Computed values

## vacancy-ordered double perovskite cesium tellurium chloride (111) surface (space group Fm-3m), 12.1 Å thin film
PBE results
ionisation energy: 6.29 eV

## wurtzite SiGe (space group P63mc), (11-20) surface, 9.9 Å film, hydrogen-capped
HSE06@PBE results
ionisation energy: 4.92 eV

## monoclinic ZrO2 (space group P21/c), (010) surface, 7.8 Å film
PBEsol results
ionisation energy: 3.67 eV

## hafnium germanate (HfGeO4) (space group I41/a), (001) surface plane, 10.6 Å thin film
PBEsol results
ionisation energy: 7.40 eV

## Sb2Se2Te (space group R3m), two-dimensional crystal, number of layers: 2
PBEsol+D3(BJ) results
remark: doubtful
ionisation energy: 5.58 eV

## diamond cubic Si (space group Fd-3m), (001) surface, 14.9 Å film, hydrogen-capped
PBEsol results
ionisation energy: 4.87 eV

## tin dioxide (SnO2) (space group P3121), (0001) surface plane, 6.3 Å thin film
PBE results
ionisation energy: 7.77 eV
expt.: SnO2 (P42/mnm): ionisation energy 8.6 eV

## rock-salt NaBr (space group Fm-3m), (110) surface, 8.5 Å film
PBE results
ionisation energy: 6.09 eV

## gallium selenide (GaSe), neutral Ga antisite on the Se site in a sheet, 32 atoms per supercell
HSE06 results
remark: doubtful
ionisation energy: 5.18 eV

## KC (space group Immm), (100) surface, 9.3 Å film
PBE+D3(BJ) results
ionisation energy: 3.76 eV

## SnBiSbTe4 (space group R3m), sheet, 2 layers
LAK results
remark: doubtful
ionisation energy: 4.74 eV

## SrMg2FeH8 (space group P-3m1), (10-10) surface, 3.9 Å film
PBEsol results
remark: doubtful
ionisation energy: 3.61 eV